At the r2SCAN+rVV10 level, β1-trinickel silicide shows a D(E) averaged from about 0.4 eV below to about 0.4 eV above EF of 0.588 states/eV per atom.